Simulation summary

Ti₂PdIn (space group #123) by r2SCAN => N_3d(E_F) of Ti in states/(eV·Ti atom) 0.73, N_4d(E_F) of Pd in states/(eV·Pd atom) 0.21, N_5s(E_F) of In in states/(eV·In atom) 0.017, N_5p(E_F) of In in states/(eV·In atom) 0.11
C14H14CoN2O8 (space group P-1) by r2SCAN+rVV10 => number of electrons in occupied 2p states per C atom 2.5, DOS-weighted average of E − E_VBM over occupied C 2p states -6.20 eV, number of electrons in occupied 2p states per O atom 4.8, DOS-weighted average of E − E_VBM over occupied O 2p states -4.68 eV